DFT results

Calculations on holes in La2SiO5 in P21/c with r2SCAN with spin–orbit coupling (remark: The holes are so heavy that they may hop rather than move in bands, which the calculation assumes) yield a 300 K Seebeck coefficient when doped to 1e+18 carriers per cubic centimeter of 799 μV/K, a 300 K Seebeck coefficient when doped to 1e+19 carriers per cubic centimeter of 600 μV/K, a 300 K Seebeck coefficient when doped to 1e+20 carriers per cubic centimeter of 402 μV/K and a 300 K Seebeck coefficient when doped to 1e+21 carriers per cubic centimeter of 206 μV/K. Calculations on Cu₂CdSnSe₂S₂ in C2 with DFT (r2SCAN) yield a nearest-neighbour bond length d(Cu–S) of 2.28 Å, a nearest-neighbour bond length d(Cu–Se) of 2.45 Å, a nearest-neighbour bond length d(Sn–S) of 2.46 Å and a nearest-neighbour bond length d(Cd–S) of 2.56 Å. Calculations on SrAl₂As₂O₇ in R32 with DFT (r2SCAN) yield a highest polar LO phonon frequency of 1087 cm-1. With r2SCAN+U, we obtain for Fe₂O₂(TeO₃) in P2₁/c an average vibrational frequency of the iron atoms of 245 cm-1, an average vibrational frequency of the tellurium atoms of 181 cm-1 and an average vibrational frequency of the oxygen atoms of 427 cm-1.